Computed values

According to HSE06, CdZnSe2 (space group Pmc2_1, #26) has a lowest optical phonon at the zone centre (negative if imaginary) of 39.45 cm⁻¹.
According to PBEsol, FeRu3Ga12 (space group Amm2, #38) (+3.6% biaxial strain in the (001) plane) has a lowest optical phonon at the zone centre (negative if imaginary) of 57.98 cm⁻¹.
According to HSE06, Zr4PtCu (space group Cmmm, #65) has a lowest optical phonon at the zone centre (negative if imaginary) of 59.96 cm⁻¹.
According to SevenNet-0 (machine-learned potential), Li3SbS3Te (space group R3m, #160) has a lowest optical phonon at the zone centre (negative if imaginary) of 34.52 cm⁻¹.
At the PET-OMAD-S+D3(BJ) (machine-learned potential) level, TaOCl2Br (space group C2/m, #12) shows a lowest optical phonon at the zone centre (negative if imaginary) of 36.28 cm⁻¹.
At the PBEsol level, VTiCN (space group P4/nmm, #129) shows a lowest optical phonon at the zone centre (negative if imaginary) of 191.5 cm⁻¹, a resistivity from phonons at 300 K (in the basal plane) of 28.00 μΩ cm, a resistivity from phonons at 300 K (along c) of 54.49 μΩ cm, an electron-phonon coupling constant λ of 0.986 and an electrons' mean free path at 300 K of 2.340 nm.
According to PET-OMat-S (machine-learned potential), AgCuS (space group P6_3/mmc, #194) (on the lattice of NaCuS) has a lowest optical phonon at the zone centre (negative if imaginary) of -48.07 cm⁻¹.
At the r2SCAN level, CsKLi4AsP (space group Pmm2, #25) shows a lowest optical phonon at the zone centre (negative if imaginary) of 48.86 cm⁻¹.